| Formula | Space group | System | Theory | Result |
|---|---|---|---|---|
| RuPdZnSn | Pmmm | 119Sn Mössbauer spectrum | r²SCAN | tin isomer shift referenced to SnO2 or CaSnO3 1.34 mm/s; Mössbauer quadrupole splitting of tin 1.11 mm/s; Vzz at the Sn nucleus -12.6 ×10²¹ V/m²; η of the EFG at Sn 0.61 |
| CaLaCrSnO6 | Pc | 119Sn Mössbauer spectrum | r²SCAN | tin isomer shift referenced to SnO2 or CaSnO3 0.10 mm/s; Mössbauer quadrupole splitting of tin -0.11 mm/s; Vzz at the Sn nucleus 1.16 ×10²¹ V/m²; η of the EFG at Sn 0.91 |
| Zr6PtSn | Pm-3 | 119Sn Mössbauer spectrum | r²SCAN | tin isomer shift referenced to SnO2 or CaSnO3 1.55 mm/s; Mössbauer quadrupole splitting of tin 0.00 mm/s |
| Mg2Ni2Sn | C2/c | 119Sn Mössbauer spectrum | r²SCAN | tin isomer shift referenced to SnO2 or CaSnO3 1.77 mm/s; Mössbauer quadrupole splitting of tin 1.21 mm/s; Vzz at the Sn nucleus -14.6 ×10²¹ V/m²; η of the EFG at Sn 0.16 |
| SnCl4·8H2O | C2/c | 119Sn Mössbauer spectrum | r2SCAN+rVV10 | tin isomer shift referenced to SnO2 or CaSnO3 0.41 mm/s; Mössbauer quadrupole splitting of tin 0.24 mm/s; Vzz at the Sn nucleus -2.79 ×10²¹ V/m²; η of the EFG at Sn 0.57 |
| MgPd8Sn2 | Immm | 119Sn Mössbauer spectrum | r²SCAN | tin isomer shift referenced to SnO2 or CaSnO3 1.55 mm/s; Mössbauer quadrupole splitting of tin 0.27 mm/s; Vzz at the Sn nucleus -2.93 ×10²¹ V/m²; η of the EFG at Sn 0.79 |
| Ba5Sn2As | I4/mcm | 119Sn Mössbauer spectrum | r²SCAN | tin isomer shift referenced to SnO2 or CaSnO3 1.93 mm/s; Mössbauer quadrupole splitting of tin -1.60 mm/s; Vzz at the Sn nucleus 19.1 ×10²¹ V/m²; η of the EFG at Sn 0.29 |
| SrPbSnBr6 | P4_2nm | 119Sn Mössbauer spectrum | r2SCAN+rVV10 | tin isomer shift referenced to SnO2 or CaSnO3 4.24 mm/s; Mössbauer quadrupole splitting of tin 0.16 mm/s; Vzz at the Sn nucleus -1.83 ×10²¹ V/m²; η of the EFG at Sn 0.38 |
| Hf5Sn3O | P6_3/mcm | 119Sn Mössbauer spectrum | r²SCAN | tin isomer shift referenced to SnO2 or CaSnO3 1.58 mm/s; Mössbauer quadrupole splitting of tin 1.20 mm/s; Vzz at the Sn nucleus 12.6 ×10²¹ V/m²; η of the EFG at Sn 0.99 |
| TiNbVSn | F-43m | 119Sn Mössbauer spectrum | r²SCAN | tin isomer shift referenced to SnO2 or CaSnO3 1.36 mm/s; Mössbauer quadrupole splitting of tin 0.00 mm/s |
| LaPd9Sn2 | P4/mmm | 119Sn Mössbauer spectrum | r²SCAN | tin isomer shift referenced to SnO2 or CaSnO3 1.73 mm/s; Mössbauer quadrupole splitting of tin 0.17 mm/s; Vzz at the Sn nucleus -2.02 ×10²¹ V/m²; η of the EFG at Sn 0.00 |
| Cs3SnCl6 | P21/c | 119Sn Mössbauer spectrum | r2SCAN+rVV10 | tin isomer shift referenced to SnO2 or CaSnO3 2.72 mm/s; Mössbauer quadrupole splitting of tin -0.10 mm/s; Vzz at the Sn nucleus 1.20 ×10²¹ V/m²; η of the EFG at Sn 0.15 |
| SnP2Se6 | R3 | 119Sn Mössbauer spectrum | r2SCAN+rVV10 | tin isomer shift referenced to SnO2 or CaSnO3 1.54 mm/s; Mössbauer quadrupole splitting of tin 0.08 mm/s; Vzz at the Sn nucleus -1.02 ×10²¹ V/m²; η of the EFG at Sn 0.00 |
| ZrSnS3 | Pnma | 119Sn Mössbauer spectrum | r2SCAN+rVV10 | tin isomer shift referenced to SnO2 or CaSnO3 3.39 mm/s; Mössbauer quadrupole splitting of tin 1.05 mm/s; Vzz at the Sn nucleus -11.8 ×10²¹ V/m²; η of the EFG at Sn 0.70 |
| HfTcCoSn | F-43m | 119Sn Mössbauer spectrum | r²SCAN | tin isomer shift referenced to SnO2 or CaSnO3 1.20 mm/s; Mössbauer quadrupole splitting of tin 0.00 mm/s; Vzz at the Sn nucleus -0.054 ×10²¹ V/m²; η of the EFG at Sn 0.00 |
| Sc4Au3Sn | R-3m | 119Sn Mössbauer spectrum | r²SCAN | tin isomer shift referenced to SnO2 or CaSnO3 1.86 mm/s; Mössbauer quadrupole splitting of tin -0.34 mm/s; Vzz at the Sn nucleus 4.09 ×10²¹ V/m²; η of the EFG at Sn 0.00 |
| CaAu2Sn | P63/mmc | 119Sn Mössbauer spectrum | r²SCAN | tin isomer shift referenced to SnO2 or CaSnO3 2.03 mm/s; Mössbauer quadrupole splitting of tin -0.68 mm/s; Vzz at the Sn nucleus 8.22 ×10²¹ V/m²; η of the EFG at Sn 0.00 |
| BaIrSn | C2/m | 119Sn Mössbauer spectrum | r²SCAN | tin isomer shift referenced to SnO2 or CaSnO3 1.88 mm/s; Mössbauer quadrupole splitting of tin -1.61 mm/s; Vzz at the Sn nucleus 18.0 ×10²¹ V/m²; η of the EFG at Sn 0.69 |
| Ba3SnS4 | Pm-3m | 119Sn Mössbauer spectrum | r2SCAN+rVV10 | tin isomer shift referenced to SnO2 or CaSnO3 3.83 mm/s; Mössbauer quadrupole splitting of tin 0.00 mm/s |
| Sr3Ga2SnSi | Imm2 | 119Sn Mössbauer spectrum | r²SCAN | tin isomer shift referenced to SnO2 or CaSnO3 1.85 mm/s; Mössbauer quadrupole splitting of tin 0.67 mm/s; Vzz at the Sn nucleus -7.90 ×10²¹ V/m²; η of the EFG at Sn 0.43 |
| SnSb3As | Cc | 119Sn Mössbauer spectrum | r2SCAN+rVV10 | tin isomer shift referenced to SnO2 or CaSnO3 2.12 mm/s; Mössbauer quadrupole splitting of tin 0.29 mm/s; Vzz at the Sn nucleus -3.50 ×10²¹ V/m²; η of the EFG at Sn 0.25 |
| Mg6ZnSn | Amm2 | 119Sn Mössbauer spectrum | r²SCAN | tin isomer shift referenced to SnO2 or CaSnO3 2.25 mm/s; Mössbauer quadrupole splitting of tin -0.39 mm/s; Vzz at the Sn nucleus 4.60 ×10²¹ V/m²; η of the EFG at Sn 0.42 |
| La2Au4SnBi | P-3m1 | 119Sn Mössbauer spectrum | r²SCAN | tin isomer shift referenced to SnO2 or CaSnO3 1.93 mm/s; Mössbauer quadrupole splitting of tin 0.84 mm/s; Vzz at the Sn nucleus -10.2 ×10²¹ V/m²; η of the EFG at Sn 0.00 |
| Rb2SnBr2Cl4 | I4/mmm | 119Sn Mössbauer spectrum | r2SCAN+rVV10 | tin isomer shift referenced to SnO2 or CaSnO3 0.78 mm/s; Mössbauer quadrupole splitting of tin 0.05 mm/s; Vzz at the Sn nucleus -0.62 ×10²¹ V/m²; η of the EFG at Sn 0.00 |